Simulation summary

* the aqueous equilibrium [Pd(C2O4)(H2O)2] + C2O4²⁻ ⇌ [Pd(C2O4)2]²⁻ + 2 H2O, ligand, in any protonation state: oxalate: LC-ωPBE-D3(BJ)/SMD//B3LYP-D4 with no outer waters (remark: the same calculation in ωB97M-V/SMD missed its lab check; the method's mean absolute error on like measurements is 10.4 log units) log10 of the binding constant at 25 °C 16.4
* conversion of aqueous [La(C₂H₃O₂)(H₂O)₈]²⁺ to [La(C₂H₃O₂)₂(H₂O)₅]⁺ with uptake of one C₂H₃O₂⁻ and loss of 3 H₂O, ligand, in any protonation state: acetate: LC-ωPBE-D3(BJ)/SMD//B3LYP-D4 with no outer waters (remark: the same calculation in ωB97M-V/SMD missed its lab check; the method's mean absolute error on like measurements is 10.4 log units) log10 of the binding constant at 25 °C 7.8
* the aqueous equilibrium [Sn(C2H4O2)(OH)(H2O)2]⁺ + C2H3O2⁻ ⇌ [Sn(C2H3O2)2(H2O)2] + H2O, ligand, in any protonation state: acetate: ωB97M-V/C-PCM//B3LYP-D4 with no outer waters (remark: the same calculation in ωB97M-V/SMD missed its lab check) log10 of the binding constant at 25 °C 14.3
* [Ir(H₂O)₆]³⁺(aq) + C₃H₂O₄²⁻(aq) ⇌ [Ir(C₃H₂O₄)(H₂O)₄]⁺(aq) + 2 H₂O, ligand, in any protonation state: malonate: DLPNO-CCSD(T)/CBS//B3LYP-D4 plus ωB97M-V/SMD solvation with no outer waters (remark: the same calculation in ωB97M-V/SMD missed its lab check; the method's mean absolute error on like measurements is 9.5 log units) log10 of the binding constant at 25 °C 30.9
* reaction [Zn(H₂O)₆]²⁺ + C₄H₁₃N₃ ⇌ [Zn(C₄H₁₃N₃)(H₂O)₃]²⁺ + 3 H₂O in aqueous solution, ligand, in any protonation state: diethylenetriamine: ωB97M-V/SMD//B3LYP-D4 with no outer waters (remark: this method missed its lab check; the method's mean absolute error on like measurements is 9.3 log units) log10 of the binding constant at 25 °C 17.6, standard Gibbs energy of reaction at 25 °C -100.7 kJ/mol
* [Ru(H₂O)₆]²⁺ + I⁻ = [RuI(H₂O)₅]⁺ + H₂O in aqueous solution: r²SCAN-D4/SMD//B3LYP-D4 with 12 explicit outer waters (remark: the same calculation in ωB97M-V/SMD missed its lab check; the method's mean absolute error on like measurements is 2.9 log units; a structure keeps a stray imaginary mode) log10 of the binding constant at 25 °C 1.5
* ligand substitution in aqueous medium according to [Ce(C₂H₃O₂)₂(H₂O)₆]⁺ + C₂H₃O₂⁻ → [Ce(C₂H₃O₂)₃(H₂O)₄] + 2 H₂O, ligand, in any protonation state: acetate: LC-ωPBE-D3(BJ)/SMD//B3LYP-D4 with no outer waters (remark: the same calculation in ωB97M-V/SMD missed its lab check; the method's mean absolute error on like measurements is 10.4 log units) log10 of the binding constant at 25 °C 5.4
* the aqueous equilibrium [Au(C3H4N2)(OH)] + C3H3N2⁻ ⇌ [Au(C3H3N2)2]⁻ + H2O, ligand, in any protonation state: pyrazole: ωB97M-V/SMD//B3LYP-D4 with 12 explicit outer waters (remark: this method missed its lab check; the method's mean absolute error on like measurements is 2.5 log units) log10 of the binding constant at 25 °C 11.8, standard Gibbs energy of reaction at 25 °C -67.2 kJ/mol
* aqueous equilibrium [Sc(H2O)7]³⁺ + Br⁻ ⇌ [ScBr(H2O)5]²⁺ + 2 H2O: PBE0-D3(BJ)/SMD//B3LYP-D4 with 12 explicit outer waters (remark: the same calculation in ωB97M-V/SMD missed its lab check; the method's mean absolute error on like measurements is 3.3 log units; a species may have a lower form) log10 of the binding constant at 25 °C 3.1
* complexation of [VO(H₂O)₅]²⁺ by C₂H₄O₇P₂⁴⁻ in aqueous solution, forming [VO(C₂H₅O₇P₂)(OH)(H₂O)₂]²⁻ and releasing 2 H₂O, ligand, in any protonation state: 1-hydroxyethane-1,1-diphosphonate: r²SCAN-D4/SMD//B3LYP-D4 with 12 explicit outer waters (remark: the same calculation in ωB97M-V/SMD missed its lab check; the method's mean absolute error on like measurements is 2.9 log units; a structure keeps a stray imaginary mode) log10 of the binding constant at 25 °C 19.8